compound	space group	system	theory	remark	result
tetragonal ZrO2:Ge (P42/nmc, Ge at 6.25% of cations)	-	epitaxial constraint: polar phase (111), biaxial strain 0%, orientation of lowest energy for this phase, 1 SQS, Zr30Ge2O64	PBEsol	the same calculation in r2SCAN+rVV10 missed its lab check	mean strain-clamped static permittivity, electronic plus ionic 41.2; clamped out-of-plane static dielectric constant, with the fourfold axis tilted about 55° from the normal 41.6; lowest principal low-frequency permittivity at constant strain, electronic plus ionic 20.7; intermediate principal static dielectric constant (strain-clamped) 49.9; highest principal component of the static clamped-strain permittivity 53.2
*AlHI2 → *AlHI + *I on the Al/Rh-terminated RhAl(110) facet	-	-	harmonic transition-state theory on r2SCAN+rVV10//rev-vdW-DF2	the same calculation in rev-vdW-DF2 missed its lab check on barriers	log₁₀ of the surface reaction probability per collision from the gas phase at 300 °C 0.0
bare Ru(0001)	-	reaction Ru(EtCp)2 → C14H17Ru* + H* (by C-H scission; Ru(EtCp)2 = bis(ethylcyclopentadienyl)ruthenium) at a full inhibitor layer of methanethiol (bound by MeSH → CH3S* + ½ H2; 6.3 per nm²), 1.57 nm² cell	rev-vdW-DF2//r2SCAN+rVV10	not checked against measurements; a spectator ligand has slipped on or left its metal; the inhibitors move aside, over an unknown barrier	apparent barrier (transition state vs. separated reactants) 3.13 eV; ΔE‡ (from the adsorbed state) 3.61 eV; inhibitor-induced shift in transition-state energy (inhibited minus uninhibited surface, each at its best site) 4.97 eV; energy change of reaction from isolated reactants to adsorbed products 2.89 eV
removal of one carbon atom from an isolated C2H molecule to leave CH	-	parent molecule: ethynyl radical	ωB97M-V//ωB97X-D3(BJ)	not checked against measurements	BDE at 0 K 7.45 eV
ZnMe2 adsorbed on amorphous InGaZnO4 with 6.9 OH per nm²	-	adsorbed as the whole molecule, 0.86 per square nanometre	r2SCAN+rVV10	one small patch, and a learned potential made the glass; the surface is metastable, as it has a lower form	shortest bond from adsorbate Zn to surface O 2.12 Å; largest change in Zn–C bond distance upon adsorption 0.055 Å
vitreous Ga2O3	-	one H2O molecule, most stable site in a single supercell, center 1.92 Å from the nearest unperturbed host atom, shortest guest–host distance d(H–O) = 1.38 Å	PBE0-D3(BJ) on r2SCAN+rVV10 geometries	not checked against measurements; a learned potential made the glass; for the intact gas, which may also react with the glass	insertion energy (from the gas phase, negative when bound) -0.82 eV
bare W(110)	-	reaction Hf(NMe2)4 → C8H23HfN4* + H* (by C-H scission; Hf(NMe2)4 = tetrakis(dimethylamido)hafnium) at a full inhibitor layer of ethanethiol (bound by EtSH → C2H5S* + ½ H2; 6.1 per nm²), 1.48 nm² cell, gas at 10 Pa	transition-state theory on r2SCAN+rVV10	not checked against measurements; assumes that the H is carried off; other bonds change too; the inhibitors move aside, over an unknown barrier; with estimated vibrations	log10(r_net / s⁻¹) per site at 150 °C, competing reactions neglected -26.2; log10(r_net / s⁻¹) per site at 250 °C, competing reactions neglected -22.5; log10(r_net / s⁻¹) per site at 350 °C, competing reactions neglected -19.9
the gas-phase dissociation TiF4(thf)⁺ (in loosely held pieces) → TiF4 + THF⁺	-	thf: tetrahydrofuran	ωB97M-V//ωB97X-D3(BJ)	not checked against measurements	fragmentation energy at 0 K 0.21 eV
cubic Ir	Fm-3m	point defect O_i, ground-state site, O–Ir coordination number 4, oxygen uptake from H2O with H2 evolution	PBEsol on rescaled r2SCAN geometries	the same calculation in r2SCAN missed its lab check on heats of solution	heat of solution without zero-point correction 5.02 eV; solution energy E_sol with r²SCAN ZPE 4.85 eV
amorphous HfO2 with 6.7 OH per nm²	-	reaction HfCl4 → HfCl3* + Cl* at a full inhibitor layer of trimethoxy(propyl)silane (bound by Si(nPr)(OMe)3 + H* → SiC5H13O2* + CH4O; 2.5 per nm²), 1.19 nm² cell	r2SCAN+rVV10	not checked against measurements; from a constrained structure, not a true saddle; one patch of a glass that a learned potential made; the top may be a constrained point on the way into the layer	apparent barrier (transition state vs. separated reactants) -0.45 eV; inhibitor-induced shift in transition-state energy (inhibited minus uninhibited surface, each at its best site) 1.83 eV
cubic Cu	Fm-3m	B-C pair (interstitial B and interstitial C), 108-atom host supercell	r²SCAN	not checked against measurements; the lone B has another site of nearly the same energy	Eb of the most stable configuration found (Eb > 0 for attraction) 0.306 eV
Si DB (three Si back bonds) with the DB atom replaced by N near the Al2O3/Si(001) interface	-	in the silicon layer, 0.6 Å away from interface 2 with Al2O3, bottom (001) face	HSE06	one site in one model	total spin magnetisation in charge state 0 0.00 Bohr magnetons; N–Si bond length, the shortest bond of the N atom, in charge state 0 1.812 Å; Q(N) from IAO analysis, charge state 0 -0.99 e
m-ZrO2	-	O_i-Ge_Zr, charge 0, on the O site with 4 Zr at 2.15 to 2.27 Å, atom: Ge with 5 O at 1.82 to 1.93 Å, part of the defect	r2SCAN ΔSCF	such values missed their lab check	Ge 2p BE shift referenced to the germanium-on-zirconium defect with charge 0 0.02 eV; Ge 2p initial-state CLS vs. Ge_Zr (q = 0) 0.02 eV; final-state component of the Ge 2p CLS (vs. Ge_Zr with q = 0) 0.00 eV
cubic CoAl	Pm-3m	free-standing 4.99 nm thick (110) film, thickness of 25 atomic planes	RPBE on rescaled PBEsol geometries	not checked against measurements	excess energy with respect to bulk at 0 K 0.057 eV per atom; energy relative to bulk, normalised to the nominal surface area (T = 0 K) 1.96 J/m²
wurtzite AlN with Zn on 16.7% of the cation sites and Zr on 16.7% of the cation sites	-	(0001) film at -2% biaxial strain, one quasi-random Al32Zn8Zr8N48 cell	LDA	not checked against measurements	c-axis longitudinal speed of sound under open-circuit conditions 8.66 km/s
α-CaF2	-	point defect Sn_Ca	HSE06	the host's gap may be too narrow	(3-/4-) thermodynamic transition level above the valence band edge 9.11 eV; (3-/4-) thermodynamic transition level below the conduction band edge 0.33 eV
reaction MoO(acac)2(OH)* → MoO(acac)2* + OH* on Mo(321)	-	acac: acetylacetonate	RPBE//rev-vdW-DF2	-	activation energy (Ea) relative to the adsorbed reactant state 0.16 eV
pseudomorphic Pd on Nb(100)	-	-	rev-vdW-DF2	the same calculation in r2SCAN+rVV10 missed its lab check on wetting	energy cost per film atom of growing monolayer 1 from strain-free bulk metal (negative when wetting is favoured) -1.22 eV; energy change per atom on transferring metal from its unstrained bulk to monolayer 2 -0.19 eV; energy change per atom on transferring metal from its unstrained bulk to monolayer 3 0.17 eV; areal energy cost of depositing the first monolayer from the bulk metal (negative if favorable) -1.80 J/m²; binding energy per atom of the first monolayer relative to free atoms (positive = bound) 5.24 eV; ΔE_bury per atom (first ML beneath one substrate layer) 1.35 eV
gaseous HfCl2I	-	name: dichloroiodohafnium	ωB97M-V//ωB97X-D3(BJ)	not checked against measurements; probably a little low, as the bonds to iodine come out too short	EA (vertical) 1.32 eV; vertical detachment energy of the anion 1.46 eV
AlCl2(PH3)⁺ formation from gas-phase AlCl3(PH3) (e⁻ + AlCl3(PH3) → AlCl2(PH3)⁺ + Cl + 2e⁻)	-	-	r2SCAN-D4//ωB97X-D3(BJ)	not checked against measurements	thermochemical threshold Eth(0 K) 11.48 eV
dissociative attachment of a free electron to SeO2F (gas phase, products SeO2⁻ and F)	-	-	B2GP-PLYP-D3(BJ)//ωB97X-D3(BJ)	not checked against measurements	thermochemical threshold Eth(0 K) -0.22 eV
BN	F-43m	C on N's site next to a vacancy of B, in its lowest form at each charge	DD-r2SCAN	not checked against measurements	(-/2-) thermodynamic transition level above the valence band edge 3.12 eV; ∂(ε(-1/-2) − E_VBM)/∂P 4 meV/GPa; linear pressure coefficient of E_CBM − ε(-1/-2) 0 meV/GPa
gas-phase reaction Ru(EtCp)Et(CO)2 + NH3 → RuEt(NH2)(CO)2 + EtCpH	-	-	r2SCAN-D4//PBE0-D3(BJ)	not checked against measurements; the saddle lies below the separated products; the barrier from the reactants' complex may be much higher	single-step enthalpy of the transition state relative to separated reactants at 298 K 119.5 kJ mol⁻¹
RP-structured Sr5Ti4O13	-	(001) film at +0.5% biaxial strain, space group Ccc2, the ideal Ruddlesden-Popper cell's axes a ≤ b	r2SCAN+rVV10	this method missed its lab check; functionals disagree on whether it's polar; the cell is polar, so this may be a frozen ferroelectric's response; its symmetry isn't settled; r2SCAN+rVV10 missed a lab check of how strain shifts anatase's soft mode	polar soft-mode frequency ωSM along a 43 cm^-1; soft-mode wavenumber along b 43 cm^-1; soft-mode frequency along the c axis 172 cm^-1; fractional soft-mode contribution to ε_ion along a 0.54; relative contribution of the soft mode to the lattice dielectric constant along b 0.54; Δε_soft/ε_ion along c 0.12